Computed values

a-InGaZnO4 at a low density of 4.75 g/cm³, O atom (bonded to 2 In, 1 Ga and 1 Zn; 2.87 Å from the defect) at an O vacancy holding one H (charge -1; as H on metal; the missing O was bonded to 2 In, 1 Ga and 1 Zn; nearest metals Zn at 2.1 Å, Ga at 2.2 Å, In at 2.6 Å, Ga at 3.2 Å and In at 3.2 Å) by r2SCAN (remark: not checked against measurements; a learned potential made the glass; it may ionize in a larger cell; metals trap two of the electrons, and in HSE06 such forms are almost never as stable as charge +1; includes a lasting rearrangement of the glass; without the cell's charged background, about 0.2 eV higher per unit of positive charge; with the core hole its sign may differ) -> initial-state ΔBE(O 1s) vs. the O mean in the defect-free film 0.04 eV, initial-state O 1s core-level binding energy shift relative to the same atom in the defect-free structure 0.07 eV